[optB88-vdW//rev-vdW-DF2] the reaction NiO(iPr-dad)* → NiO* + iPr-dad* on Ni(111), iPr-dad: 1,4-diisopropyl-1,4-diazabutadiene (remark: this method puts whole depositions too far uphill): energy change of the surface reaction, each species adsorbed on its own = 0.91 eV
[r2SCAN+rVV10] Ru(10-10) with 1.1 F/nm² on the terrace, etch step *RuF4 + *F → RuF5(g) (the Ru is an adatom, and takes F from the terrace), 0.92 nm² cell (remark: not checked against measurements; its electronic state is in doubt; r2SCAN+rVV10's magnetism here may be an artefact): reaction energy to the adsorbed product in its lowest form found = 0.42 eV